Computed values

| compound | space group | theory | remark | result |
|---|---|---|---|---|
| chalcopyrite BeGeAs₂ | - | G0W0 with the Wannier-Mott model (from r2SCAN) | estimated for the indirect exciton, with the direct one at 1.86 eV, and with the binding by the Wannier-Mott model | computed optical energy gap from BSE on top of G0W0 1.49 eV |
| Rb2Zn2O3 | C2/m | G0W0 with the Bethe-Salpeter equation (from r2SCAN) | - | computed optical energy gap from BSE on top of G0W0 3.26 eV; lowest direct excitonic transition energy from G₀W₀ and the Bethe–Salpeter equation 3.26 eV; computed electron–hole binding energy counted in the optical gap E_opt 0.40 eV |
| Ga4Al2O7 | Cmc21 | G0W0 with the Bethe-Salpeter equation (from r2SCAN) | - | computed optical energy gap from BSE on top of G0W0 4.73 eV; lowest direct excitonic transition energy from G₀W₀ and the Bethe–Salpeter equation 4.73 eV; computed electron–hole binding energy counted in the optical gap E_opt 0.41 eV |
| Na₃As (sodium arsenide) | P6₃cm | G0W0 with the Wannier-Mott model (from r2SCAN) | with the binding by the Wannier-Mott model | computed optical energy gap from BSE on top of G0W0 1.08 eV; lowest direct excitonic transition energy from G₀W₀ and the Bethe–Salpeter equation 1.08 eV |
| Ga₂Al₄O₉ | C2/m | G0W0 with the Bethe-Salpeter equation (from r2SCAN) | - | computed optical energy gap from BSE on top of G0W0 6.29 eV; lowest direct excitonic transition energy from G₀W₀ and the Bethe–Salpeter equation 6.35 eV; computed electron–hole binding energy counted in the optical gap E_opt 0.52 eV |